Calculated properties

Q: What does r²SCAN on HSE06 geometries give for Pt on Si's site next to interstitial Li in diamond cubic Si (space group Fd-3m) (charge -1, spin 1, about Cs symmetry, nucleus: Pt with 4 Si at 2.32 to 2.35 Å and 1 Li at 2.45 Å, part of the defect and with the most spin) (remark: transition-metal guests' couplings missed their lab check; the ground state is unsure; sensitive to the k-mesh; rough, as it's sensitive to the k-mesh; the orbital term is left out, and may be large; in a test radical the isotropic part was over 25% off the all-electron value)?
A: The anisotropic ¹⁹⁵Pt hyperfine coupling constant b (A∥ = a + 2b) is -108 MHz.